Simulation summary

DFT-r2SCAN predicts that orthorhombic La2 O7 Ta1 Y1 [#63] has an electron effective mass of 2.20 mₑ.
DFT-r2SCAN predicts that monoclinic Ga1 O5 Pa1 Sr1 [#15] has an electron effective mass of 47.00 mₑ.
r2SCAN+rVV10 predicts that SrAcAsSe [R3m] has an electron effective mass of 0.36 mₑ.
r2SCAN+rVV10 gives rhombohedral Dy3 S8 Tl4 Tm1 [#166] an electron effective mass of 0.95 mₑ.
DFT-r2SCAN gives ZrRuTe [F-43m] an electron effective mass of 0.54 mₑ.
r2SCAN+rVV10 gives C4H2N4S4 [C2/c] an electron effective mass of 4.80 mₑ.
DFT-r2SCAN predicts that monoclinic K2 Mg2 O6 Te1 [#12] has an electron effective mass of 0.53 mₑ.
DFT-r2SCAN gives Ti2CoRhSb2 [Pm] an electron effective mass of 2.60 mₑ.